Simulation summary

formula	symmetry	functional	calculated band-gap energy [eV]
Mg₃ZnO₄	P4/mmm, #123	HSE06@PBE	4.79